TASK run on V_O near the interfaces of a Hf0.5Zr0.5O2/SiO2 bilayer on Si(001), 2.7 Å into the amorphous SiO2 from interface 2, the first interface of SiO2 with Hf0.5Zr0.5O2, at a site bonded to 2 Si (remark: one site in one model; one charge is only metastable; not converged with the cell's size; the same calculation in HSE06 missed its lab check) finished: thermodynamic charge-state transition energy (+2/0) from the top of the silicon valence band = -0.26 eV
r²SCAN run on amorphous In-Zn oxide (In:Zn = 1:3), O atom (bonded to 1 In and 3 Zn; to 1 In and 2 Zn without the defect; 2.77 Å from the defect) at an O vacancy holding one H (charge +1; as H on metal; the missing O was bonded to 1 In and 3 Zn; nearest metals Zn at 1.8 Å, Zn at 2.0 Å, In at 2.4 Å, Zn at 2.5 Å and Zn at 3.0 Å) (remark: such values missed their lab check; a learned potential made the glass; the sign means little, as η is near 1) finished: ¹⁷O quadrupole coupling C_Q (eQV_zz/h) = 2.95 MHz, ηQ = 0.95